DFT results

## orthorhombic La2Al3In in Pmm2, orthorhombic, +1% biaxial strain in the (001) plane
PBEsol results
calculated E_gap: 0.00 eV

## GeSi5 in Imm2, +2% uniaxial strain along [001]
HSE06@PBE results
calculated E_gap: 0.98 eV

## SnGeSe4, 2D slab
LAK results
calculated E_gap: 0.72 eV

## rock-salt NaBr
HSE06 results
calculated E_gap: 5.27 eV
expt.: band gap = 7.5 eV (NaCl structure)